Computed values

* ordered Ga0.8Al0.2Sb(100) slab (Imm2), t_film = 8.8 Å: DFT-PBE surface energy 0.48 J/m²
* intermetallic Ir2Cu(101) slab (I4/mcm), t_film = 8.8 Å: DFT-PBE (remark: doubtful: it includes the strain energy of another functional's geometry) surface energy 1.09 J/m²
* B3N2P(010) slab (Cm), t_film = 8.0 Å: DFT-PBE surface energy 1.48 J/m²
* Ir2Se3 (iridium selenide) (Pbcn), (010) face, t_film = 6.3 Å: MACE-MPA-0 (machine-learned potential) surface energy 0.62 J/m²
* CaMgO4 (calcium magnesium oxide) (P2_1/c), (001) face, t_film = 7.7 Å: MACE-MPA-0 (machine-learned potential) surface energy 0.64 J/m²
* B2Te5 (I4/m), (100) surface, 8.0 Å film: r²SCAN+D3(BJ)-ATM+SOC (remark: doubtful: it includes the strain energy of another functional's geometry) surface energy 0.29 J/m²
* YAlO3 (yttrium aluminum oxide) (R-3c), (11-20) face, t_film = 10.6 Å: DFT-PBE surface energy 1.22 J/m²
* ordered Si1.5Ge0.5C(100) slab (C2), t_film = 5.1 Å: DFT (LDA) (remark: doubtful: it includes the strain energy of another functional's geometry) surface energy 1.43 J/m²